Task: estimate the DFT (r2SCAN) result for InPd₄BiSb₂ (space group Imm2, no. 44).
Answer: formation energy -0.43 eV per atom

Q: What does r²SCAN+rVV10 give for benitoite-type BaSi₄O₉?
A: The formation energy is -3.15 eV per atom.

Q: What does DFT (r2SCAN) give for Hf₆Ni₂CO (space group C2/m, no. 12)?
A: The formation energy is -1.05 eV per atom.

Q: What does hybrid DFT (HSE06) give for IrPdPtAgO6 (space group R3)?
A: The formation energy is -0.21 eV per atom.

Task: estimate the MS1 result for Sc₄As₃Se (space group Pm3̄m, no. 221).
Answer: formation energy -1.56 eV per atom

Q: What does hybrid DFT (HSE06) give for V₇Rh (space group I4/mmm, no. 139) (remark: doubtful: it includes the strain energy of another functional's geometry)?
A: The formation energy is -0.26 eV per atom.

Task: estimate the hybrid DFT (HSE06) result for HgZn₄S₃Te₂ (space group Cm, no. 8).
Answer: formation energy -0.68 eV per atom

Task: estimate the DFT (r2SCAN) result for Rh₅Al (space group Cmmm, no. 65).
Answer: formation energy -0.32 eV per atom

Q: What does DFT (r2SCAN) give for ZrTiNi₂InSb (space group Fdd2, no. 43)?
A: The formation energy is -0.62 eV per atom.

Task: estimate the N12 result for YSc4Ir5 (space group P4/mmm) (remark: doubtful: it includes the strain energy of another functional's geometry).
Answer: formation energy -0.90 eV per atom

Task: estimate the PET-OMat-S (machine-learned potential) result for MoW2Mn6Si3 (space group C2/m).
Answer: formation energy -0.26 eV per atom

Task: estimate the BEEF-vdW result for Au8Ag3Ga2 (space group Cmmm) (remark: doubtful: it includes the strain energy of another functional's geometry).
Answer: formation energy 0.00 eV per atom

Task: estimate the DFT-LDA result for V₃Ir₅ (space group Amm2, no. 38) (remark: doubtful: it includes the strain energy of another functional's geometry).
Answer: formation energy -0.50 eV per atom

Task: estimate the PET-OMat-S (machine-learned potential) result for VNi₂Zn (space group P4/mmm, no. 123).
Answer: formation energy -0.23 eV per atom

Q: What does hybrid DFT (HSE06) give for KYSiSe2S2 (space group P21)?
A: The formation energy is -1.48 eV per atom.

Task: estimate the DFT (PBEsol) result for Li4Al2Ga2Te5Se3 (space group P1).
Answer: formation energy -0.75 eV per atom

Task: estimate the BEEF-vdW result for MnCu₂Ga (space group Fm3̄m, no. 225) (remark: doubtful: it includes the strain energy of another functional's geometry).
Answer: formation energy -0.02 eV per atom

Q: What does r²SCAN+SOC give for Ga₃AlPSb₃ (space group P3m1, no. 156) (remark: doubtful: it includes the strain energy of another functional's geometry)?
A: The formation energy is -0.28 eV per atom.

Q: What does hybrid DFT (HSE06) give for CaCu₂GeSe₄ (space group I4̄2m, no. 121)?
A: The formation energy is -0.77 eV per atom.

Task: estimate the MACE-MPA-0 (machine-learned potential) result for Ti₆AlSnC₂ (space group Fm3̄m, no. 225).
Answer: formation energy -0.63 eV per atom

Task: estimate the hybrid DFT (HSE06) result for Ga₃AlP₂Sb₂ (space group P3m1, no. 156) (remark: doubtful: it includes the strain energy of another functional's geometry).
Answer: formation energy -0.30 eV per atom

Task: estimate the hybrid DFT (HSE06) result for BaZn₂Al₅ (space group Immm, no. 71) (remark: doubtful: it includes the strain energy of another functional's geometry).
Answer: formation energy -0.16 eV per atom

Q: What does hybrid DFT (HSE06) give for MnCo₄ (space group I4/m, no. 87) (remark: doubtful: it includes the strain energy of another functional's geometry)?
A: The formation energy is -0.14 eV per atom.

Q: What does r²SCAN+D3(BJ) give for a nanosheet of MoSSe (space group Pnnm, no. 58) (1 layer)?
A: The formation energy is -0.83 eV per atom.